Simulation summary

formula & symmetry & system & functional & result & expt. \\
\hline
monoclinic Ga$_{5}$InP$_{2}$As$_{4}$ & Pm & -1.2% biaxial strain in the (001) plane & DSH & computed lowest direct bandgap 1.567 eV & - \\
cubic As$_{4}$GeS$_{8}$ & F$\bar{4}$3m & at 1.5 GPa & PBEsol & computed lowest direct bandgap 1.380 eV & - \\
tetragonal Sr$_{2}$OTe & P4/nmm & at 6 GPa & GW (G0W0 from PBEsol) & computed lowest direct bandgap 2.853 eV; median of the optical transition energies 7.125 eV & - \\
In2O2ClBr & Pmm2 & - & QSGW & computed lowest direct bandgap 5.037 eV & - \\
trigonal SnCaTeO$_{6}$ & P312 & +3% uniaxial strain along [1-100] & RS-DDH & computed lowest direct bandgap 5.745 eV & - \\
hexagonal CrSi$_{2}$ & - & +2% uniaxial strain along [11-20], other dimensions held & r2SCAN50 & computed lowest direct bandgap 4.367 eV & unstrained CrSi2 (P6222): smallest direct gap = 0.67 eV (optical absorption) \\
orthorhombic FeC$_{4}$O$_{4}$ & Ibam & on the lattice of RuC4O4 & HSE06 & computed lowest direct bandgap 2.726 eV & - \\
tetragonal Mg$_{4}$Rb$_{2}$Cs$_{2}$Sb$_{3}$As & I4mm & - & HSE06 & computed lowest direct bandgap 1.712 eV; direction-averaged hole mass m$_{h}$ (harmonic mean) 0.518 m₀; Hill shear modulus 12.88 GPa; isotropic Young's modulus in the Voigt–Reuss–Hill (VRH) scheme 31.48 GPa; elastic stiffness coefficient c$_{11}$ 51.21 GPa; elastic stiffness coefficient c$_{12}$ 6.97 GPa & - \\
Ti$_{2}$ZrHfSe$_{8}$ & - & 2D form, -0.5% uniaxial strain in its plane, at right angles to a shortest lattice vector & HSE06 & computed lowest direct bandgap 0.568 eV; energy difference ΔE with respect to the unstrained lattice 0.264 meV/atom; uniaxial stress (tension positive) -0.370 N/m & - \\
monoclinic C$_{8}$H$_{20}$Cl$_{4}$Se$_{2}$Sn & P2$_{1}$/c & at 1 GPa & DD-RSH-CAM & computed lowest direct bandgap 5.351 eV & - \\
tetragonal CBrN & I4mm & - & optB88-vdW & computed lowest direct bandgap 4.789 eV & - \\
La2CdZnSb2O2 & P-4m2 & - & sX-LDA & computed lowest direct bandgap 0.939 eV & - \\